DFT results

MgZnLa4N4 (Cmmm) was studied in DFT (r2SCAN) (remark: doubtful: the cell and its end members may not have kept one structure), where its energy of mixing from MgLa2N2 and ZnLa2N2 in the I4/mmm structure equals 9.711 meV/atom.